r2SCAN gives La₅Mg [No. 123] a volume of 36 Å³ per atom.

r2SCAN+rVV10 predicts that PbPdBr₆ [No. 15] has a volume of 29 Å³ per atom.